With r2SCAN+rVV10, we obtain for amorphous zirconium lanthanum oxynitride (Zr$_{0.85}$La$_{0.15}$O$_{1.4}$N$_{0.35}$) (remark: a learned potential made the glass) an electronic contribution to the dielectric constant of 5.25 and a static dielectric constant of 28.2. With r2SCAN+rVV10, we obtain for amorphous indium-gallium-zinc-oxygen (14.3 at.% In, 14.3 at.% Ga, 14.3 at.% Zn and 57.1 at.% O) (remark: a learned potential made the glass) an electronic contribution to the dielectric constant of 4.16 and a static dielectric constant of 13.8.